DFT results

According to HISS, a freestanding sheet of Hf2Se4Te2Ti (space group C2/m) (1L) (remark: doubtful) has a theoretical band gap of 0.31 eV.
At the rVV10 level, a freestanding sheet of SSe5Sn2Zr (space group Cm) (1L) shows a theoretical smallest direct gap of 0.605 eV.
According to GGA-PBEsol, Pd substituting for Ni in SrRuNiSi2 (space group I-4m2) (1 in 5) has a substitution energy of -0.51 eV.
According to GGA-PBEsol, chalcopyrite GaLiTe2 has a volume of 29.4 Å³/atom.
At the GGA-PBEsol level, a neutral vacant copper site (site 1 of 2) in CuSr (space group Pnma) (supercell of 32 atoms) shows a density of states within about 0.4 eV of the Fermi level of 0.569 states/eV per atom.
According to r2SCAN meta-GGA, a (1 1 0)-oriented surface of CoNi4Pt5 (space group P4/mmm) (3.8 Å thick film) has a surface energy of 2.26 J/m2.
At the HSE06 hybrid DFT level, neutral tin on the titanium site in a sheet of O3SnTi (supercell of 30 atoms) shows a theoretical widest gap near the Fermi level of 3.356 eV and a theoretical gap between filled and empty levels of 3.356 eV.
According to r²SCAN+rVV10, a sheet of SnTe (space group Pnma) (3 layers) has a cleavage energy of 0.50 J/m2.
According to r2SCAN meta-GGA, a (1 0 1)-oriented surface of Ni2YZn4 (space group I4/mmm) (11.7 Å thick film) has a work function of 4.65 eV.
According to WC, a (11-20)-oriented surface of La3P2 (space group R-3m) (6.2 Å thick film) (remark: doubtful: it includes the strain energy of another functional's geometry) has a surface energy of 1.07 J/m2.
According to r2SCAN meta-GGA, a (1 1 0)-oriented surface of BaO8TiV2 (space group C2/m) (14.1 Å thick film) (remark: doubtful: the cell isn't fully relaxed) has a surface energy of 1.51 J/m2.
According to HSE06 hybrid DFT, Ag2HgLa4Sn (space group Pmmm) has a theoretical band gap of 0.00 eV.
According to r2SCAN meta-GGA, a neutral native oxygen interstitial in AgMgO6Se2 (space group C2/m) (supercell of 30 atoms) has a density of states within about 0.4 eV of the Fermi level of 0.202 states/eV per atom.
At the HSE06 hybrid DFT level, a (0 0 1)-oriented surface of BiLaY (space group I4/mmm) (8.9 Å thick film) shows a density of states within about 0.2 eV of the Fermi level of 0.703 states/eV per atom.
At the SOGGA level, V substituting for Al in wurtzite AlN (space group P63mc) (1 in 36) shows a net spin moment of the cell of 1.999 μB and a largest spin moment on one atom of 1.740 μB.
At the PET-OMat-S (machine-learned potential) level, Ag2SbSeTe2 (space group Cmc2_1) shows a lowest optical phonon at the zone centre (negative if imaginary) of 16.46 cm⁻¹.
According to HSE06 hybrid DFT, a gold dopant on a magnesium site (next to 4 Ag and 4 Mg) in AgLaMg2 (space group F-43m) (substitution level 1/16) has a substitution energy of -0.25 eV.
At the r2SCAN meta-GGA level, an oxygen dopant on a fluorine site (2-fold site) in CoF5Y (space group C2/c) (substitution level 1/20) shows a net spin moment of the cell of 13 μB and a largest spin moment on one atom of 2.852 μB.
At the GGA-PBEsol level, La3NbO7 (space group C222_1) shows a formation energy of -3.36 eV/atom.
According to GGA-PBEsol, Ir5Ni2Pt3 (space group Cm) has a net magnetic moment of 0.05 μB/atom.
At the r2SCAN meta-GGA level, Mn substituting for Li (site 2 of 2) in Cs2Li3GaO4 (space group Ibam) (1 in 12) shows a substitution energy of 3.22 eV.
At the r2SCAN meta-GGA level, Pb substituting for Mg in BaCa4Mg (space group P4/mmm) (1 in 4) shows a density of states within about 0.4 eV of the Fermi level of 1.040 states/eV per atom.
At the HSE12s level, Cu2Rh (space group P-3m1) shows a theoretical band gap of 0.00 eV.
At the AK13 level, CaMgSn2P4O16 (space group C2/m) (remark: doubtful) shows a hole mass (harmonic mean over directions) of 2.514 m_e.
At the DFT-LDA level, a (1 0 0)-oriented surface of Al2As3Ga (space group Pmn2_1) (4.0 Å thick film) shows an electron affinity of 3.76 eV.
According to DFT-LDA, FeTa (space group Pm-3m) has an orbital moment of the most magnetic element of 0.040 μB.
At the DFT-LDA level, a (1 0 0)-oriented surface of IrMgZn2 (space group I-4m2) (3.8 Å thick film) (remark: doubtful) shows a density of states within about 0.2 eV of the Fermi level of 0.423 states/eV per atom.
According to r²SCAN+SOC, a (1 1 0)-oriented surface of Ga2PdRu (space group P4/mmm) (8.6 Å thick film) has a surface energy of 1.41 J/m2.
According to HSE12s, a (1 1 0)-oriented surface of HfIn3Sc2 (space group P4/mmm) (6.7 Å thick film) (remark: doubtful: it includes the strain energy of another functional's geometry) has a surface energy of 1.15 J/m2.
At the r2SCAN meta-GGA level, Au6Mg2Pd (space group C2/m) shows a lattice constant a of 12.56 Å, a lattice constant b of 3.933 Å, a lattice constant c of 6.554 Å, a density of 14.49 g/cm³, a mean distance to the nearest neighbour of 2.791 Å and a β of the conventional cell of 108.7 °.
According to r2SCAN meta-GGA, O3VZn (space group Pnma) has a net magnetic moment of 0.20 μB/atom.
According to r²SCAN+rVV10, PtRh3 (space group P4/mmm) has a density of states within about 0.2 eV of the Fermi level of 1.299 states/eV per atom and a mean Fermi velocity of 4.207 10⁵ m/s.